Crystal	Symmetry	Method	Volume [Å³ per atom]
orthorhombic ordered Mg₀.₂₅Hg₀.₇₅S₀.₂₅Te₀.₇₅	Amm2	DFT-PBEsol	32